gaseous W(SiMe3)F5⁺, doublet, rearranged, cation of: pentafluoro(trimethylsilyl)tungsten / ωB97X-D3(BJ) / W-Si distance: 3.653 Å / shortest W-F distance: 1.802 Å
the gas-phase silylation WO2Cl2 + SiH4 → WO2(SiH3)Cl + HCl / ωB97X-D3(BJ) / W-Si distance (new bond in the first product): 2.56 Å / W-Si Mayer bond order (new bond in the first product): 0.95 / Hirshfeld charge on the W in the first product: 0.68 e / H-Cl distance (new bond in the second product): 1.28 Å / H-Cl Mayer bond order (new bond in the second product): 0.99